First-principles data

At the DFT (r2SCAN) level, Pb2MgSSe2 (I4mm) (on the lattice of Pb2CdSSe2) shows an avg. NN distance r_NN of 2.726 Å and a mean bond length between the Mg site and its 6 nearest neighbours of 2.872 Å.
At the HSE06+D3 level, CIN (P4/nmm, tetragonal) (lattice parameters set to CBrN values) shows an avg. NN distance r_NN of 1.436 Å and an average distance from the I site to the atoms in its nearest-neighbour shell of 1.995 Å.
At the DFT (r2SCAN) level, TiP-type HfAs (P6_3/mmc, hexagonal) (ε_biax = +3% in the (0001) plane, all other strains zero) shows an avg. NN distance r_NN of 2.725 Å, a shortest As–neighbor distance in the first coordination shell of 2.694 Å and a longest As bond length in the first coordination shell of 2.815 Å.
At the DFT (PBEsol) level, Mg3CdF8 (Cmmm, orthorhombic) (ε_biax = +3% in the (100) plane, all other strains zero) shows an avg. NN distance r_NN of 2.045 Å, a shortest Mg–neighbor distance in the first coordination shell of 1.990 Å and a longest Mg bond length in the first coordination shell of 2.128 Å.
At the DFT (r2SCAN) level, TiNbInC (P-3m1, trigonal) (lattice parameters set to HfNbInC values) shows an avg. NN distance r_NN of 2.428 Å and a mean bond length between the Ti site and its 3 nearest neighbours of 2.174 Å.
At the DFT (r2SCAN) level, Li2ZnTi3O8 (P213) (+1.6% biaxial strain in the (001) plane, other dimensions held) shows an avg. NN distance r_NN of 1.930 Å, a shortest Ti–neighbor distance in the first coordination shell of 1.860 Å and a longest Ti bond length in the first coordination shell of 2.093 Å.
According to r2SCAN+D3(BJ), 1T''-VTe2 (C2/m) (+5.4% shear strain between [100] and [010]) has an avg. NN distance r_NN of 2.607 Å, a shortest V–neighbor distance in the first coordination shell of 2.539 Å and a longest V bond length in the first coordination shell of 2.783 Å.
At the DFT (r2SCAN) level, face-centered cubic gold (ε_biax = +1.5% in the (111) plane, all other strains zero) shows an avg. NN distance r_NN of 2.932 Å, a shortest Au–neighbor distance in the first coordination shell of 2.932 Å and a longest Au bond length in the first coordination shell of 2.961 Å.